Computed values

Al8SbAs7 in F-43m, Ta on Al's site, an ordered alloy, on the 16e site with 4 As neighbours at a mean 2.48 Å
functional: r²SCAN with HSE06 band edges
remark: spin-orbit coupling matters here, and is left out; less sure for a partly filled d or f shell
transition level ε(2+/+) measured from the VBM: 0.30 eV
transition level ε(2+/+) measured down from the CBM: 1.35 eV
transition level ε(+/0) measured from the VBM: 0.77 eV
transition level ε(+/0) measured down from the CBM: 0.89 eV

an extra Rh atom in amorphous Na2Si2O5, mean over cells' lowest sites
functional: r²SCAN+rVV10 on r²SCAN geometries
remark: not checked against measurements; a learned potential made the glass; inside a band
transition level ε(3+/2+) measured from the VBM: -0.06 eV

P_Se in free-standing monolayer 2H-WSe2 under 4% biaxial tensile strain
functional: DFT-HSE06
remark: such values missed their lab check
transition level ε(+/0) measured from the VBM: -0.22 eV
transition level ε(+/0) measured down from the CBM: 1.70 eV
(+1/0) charge transition level relative to the vacuum level: -5.81 eV
transition level ε(0/-) measured from the VBM: 0.74 eV
transition level ε(0/-) measured down from the CBM: 0.75 eV
(0/-1) charge transition level relative to the vacuum level: -4.86 eV

wurtzite AlN in P63mc, Li on Al's site next to S on N's site, in its lowest form at each charge
functional: DFT-HSE06
remark: not checked against measurements
transition level ε(0/-) measured from the VBM: 1.31 eV
∂(ε(0/-1) − E_VBM)/∂P: -1 meV/GPa
rate of change with pressure of E_C − E_T for the (0/-1) level: 45 meV/GPa

rock salt PbSe, As on the Se site (As_Se)
functional: HSE06 + a hydrogenic model with r²SCAN's band mass
remark: spin-orbit coupling matters here, and is left out; this method missed its lab check
transition level ε(0/-) measured from the VBM: 0.00 eV
transition level ε(0/-) measured down from the CBM: 0.72 eV

rhombohedral LaAlO3 in R-3c, Au on La's site
functional: r²SCAN with HSE06 band edges
remark: spin-orbit coupling matters here, and is left out; less sure for a partly filled d or f shell; r2SCAN misplaces the host's 4f levels; the host's gap may be too narrow
transition level ε(2-/3-) measured from the VBM: 4.89 eV
transition level ε(2-/3-) measured down from the CBM: 0.43 eV

Al7BN8 in Cm, Au on B's site, an ordered alloy
functional: r²SCAN with HSE06 band edges
remark: spin-orbit coupling matters here, and is left out; less sure for a partly filled d or f shell; a lower state may be missing; the host's gap may be too narrow
transition level ε(+/0) measured from the VBM: 1.02 eV
transition level ε(+/0) measured down from the CBM: 4.06 eV
transition level ε(0/-) measured from the VBM: 1.73 eV
transition level ε(0/-) measured down from the CBM: 3.36 eV

m-HfO2, complex of Ba on the Hf site and Ta on the Hf site (Ba_Hf–Ta_Hf), net spin 0 μB at charge +1 and 1 μB at charge 0
functional: DD-r²SCAN
remark: one charge is never the lowest (negative U)
transition level ε(+/0) measured from the VBM: 1.77 eV
transition level ε(+/0) measured down from the CBM: 4.81 eV

β-Si3N4, complex of Al on the Si site and Si on the N site (Al_Si–Si_N), on the N site with 3 Si neighbours at a mean 1.74 Å, net spin 1 μB at charge -1 and 0 μB at charge -2
functional: HISS
remark: one charge is never the lowest (negative U); the pair isn't bound at some charges; this method missed its lab check
transition level ε(-/2-) measured from the VBM: 4.08 eV
transition level ε(-/2-) measured down from the CBM: 2.54 eV

low quartz (SiO2), complex of B on the Si site and Sn on the Si site (B_Si–Sn_Si), in its lowest form at each charge
functional: DD-r²SCAN
remark: not checked against measurements
transition level ε(0/-) measured from the VBM: 3.62 eV
∂(ε(0/-1) − E_VBM)/∂P: -2 meV/GPa
rate of change with pressure of E_C − E_T for the (0/-1) level: 131 meV/GPa

MgZn7Se8 in F-43m, #216, Re on the Mg site (Re_Mg), an ordered alloy
functional: r²SCAN with HSE06 band edges
remark: spin-orbit coupling matters here, and is left out; less sure for a partly filled d or f shell; the host's gap may be too narrow
transition level ε(2+/+) measured from the VBM: 0.69 eV
transition level ε(2+/+) measured down from the CBM: 1.81 eV
transition level ε(+/0) measured from the VBM: 1.85 eV
transition level ε(+/0) measured down from the CBM: 0.64 eV

4H-SiC, complex of Ga on the Si site and an O interstitial (Ga_Si–O_i), in its lowest form at each charge
functional: DFT-HSE06
remark: not checked against measurements
transition level ε(+/0) measured from the VBM: 0.51 eV
∂(ε(+1/0) − E_VBM)/∂P: 2 meV/GPa
rate of change with pressure of E_C − E_T for the (+1/0) level: 0 meV/GPa

alpha-CaF2, complex of La on the Ca site and Na on the Ca site (La_Ca–Na_Ca), in its lowest form at each charge
functional: DFT-HSE06
remark: not checked against measurements
transition level ε(+/0) measured from the VBM: 0.81 eV
∂(ε(+1/0) − E_VBM)/∂P: -11 meV/GPa
rate of change with pressure of E_C − E_T for the (+1/0) level: 87 meV/GPa

F on Sb's site in free-standing monolayer antimonene (buckled honeycomb)
functional: DFT-HSE06
remark: the carrier is lower when delocalised; the same atoms are lower as another defect; such values missed their lab check
transition level ε(+/0) measured from the VBM: -0.33 eV
transition level ε(+/0) measured down from the CBM: 2.13 eV
(+1/0) charge transition level relative to the vacuum level: -5.57 eV

A-type La2O3, complex of Sr on the La site and a H interstitial (Sr_La–H_i), in its lowest form at each charge
functional: DD-r²SCAN
remark: the pair may not be bound; not checked against measurements
transition level ε(0/2-) measured from the VBM: 3.94 eV
∂(ε(0/-2) − E_VBM)/∂P: 4 meV/GPa
rate of change with pressure of E_C − E_T for the (0/-2) level: -1 meV/GPa

excess Ru atom in non-crystalline Ge2As3Se5, mean over cells' lowest sites
functional: DD-PBE0 on r²SCAN geometries
remark: not checked against measurements; a learned potential made the glass; the guest binds to a flaw of the glass in some cells; charge or spin leaves the guest in some cells; a charge between them is left out, as it didn't stay on the guest; inside a band
transition level ε(4+/2+) measured from the VBM: -0.22 eV

rhombohedral BaTiO3, P interstitial (P_i)
functional: DD-RSH-CAM
remark: a lower state may be missing; an unsure finite-size correction; this method missed its lab check
transition level ε(5+/3+) measured from the VBM: 2.50 eV
transition level ε(5+/3+) measured down from the CBM: 2.69 eV

cubic ZnSe, P on the Se site (P_Se), in its lowest form at each charge
functional: DD-r²SCAN
remark: not checked against measurements
transition level ε(0/-) measured from the VBM: 0.49 eV
∂(ε(0/-1) − E_VBM)/∂P: -9 meV/GPa
rate of change with pressure of E_C − E_T for the (0/-1) level: 79 meV/GPa
measured: ZnSe (F-43m): defect level above the valence band 500 meV (for P, acceptor, deeper of two listed levels)

Ga7AlAs8 in F-43m, Cr on Ga's site, an ordered alloy, on the 4a site with 4 As neighbours at a mean 2.46 Å
functional: DFT-HSE06
remark: spin-orbit coupling matters here, and is left out; less sure for a partly filled d or f shell; this method missed its lab check
transition level ε(+/0) measured from the VBM: 0.16 eV
transition level ε(+/0) measured down from the CBM: 1.32 eV
transition level ε(0/-) measured from the VBM: 0.67 eV
transition level ε(0/-) measured down from the CBM: 0.82 eV

stibnite Sb2S3 in Pnma, interstitial N
functional: DFT-HSE06
remark: a lower state may be missing; this method missed its lab check
transition level ε(3+/-) measured from the VBM: 0.56 eV
transition level ε(3+/-) measured down from the CBM: 1.28 eV
transition level ε(-/3-) measured from the VBM: 1.33 eV
transition level ε(-/3-) measured down from the CBM: 0.50 eV

HfZrO4 in Pc, #7, native O interstitial (O_i), net spin 1 μB at charge +1 and 0 μB at charge 0
functional: DFT-r2SCAN
remark: one charge is never the lowest (negative U); this method missed its lab check
transition level ε(+/0) measured from the VBM: 0.17 eV
transition level ε(+/0) measured down from the CBM: 4.30 eV

zinc blende ZnS, Ta interstitial (Ta_i)
functional: DFT-HSE06
remark: a lower state may be missing; spin-orbit coupling matters here, and is left out; less sure for a partly filled d or f shell; the host's gap may be too narrow; this method missed its lab check
transition level ε(3+/2+) measured from the VBM: 0.70 eV
transition level ε(3+/2+) measured down from the CBM: 2.68 eV
transition level ε(2+/+) measured from the VBM: 2.35 eV
transition level ε(2+/+) measured down from the CBM: 1.03 eV
transition level ε(+/-) measured from the VBM: 3.14 eV
transition level ε(+/-) measured down from the CBM: 0.24 eV

zinc blende BP in F-43m, #216, K on the B site (K_B)
functional: r²SCAN with HSE06 band edges
remark: not converged with the cell's size; a charge may not be stable
transition level ε(-/2-) measured from the VBM: 1.76 eV
transition level ε(-/2-) measured down from the CBM: 0.20 eV

cubic BAs in F-43m, interstitial Pt
functional: G₀W₀@r²SCAN + r²SCAN relaxation energies
remark: a lower state may be missing; spin-orbit coupling matters here, and is left out; less sure for a partly filled d or f shell; a charge may not be stable; not converged with the cell's size; not checked against measurements
transition level ε(2+/+) measured from the VBM: 0.00 eV